Simulation summary

Q: What does optPBE-vdW give for a substitutional Br impurity at the S site (BrS) in a sheet of TaS2 (1 in 24)?
A: The electron work function is 5.41 eV.

Q: What does PBEsol give for Ta5W4Cu (101) [P4/mmm] (12.6 Å film)?
A: The electron work function is 4.04 eV.

Task: estimate the LDA result for a two-dimensional structure of VPtSe4 (remark: doubtful).
Answer: electron work function 4.92 eV

Q: What does HISS give for Cu3InSe4 (100) [I-42m] (8.4 Å film)?
A: The electron work function is 5.59 eV.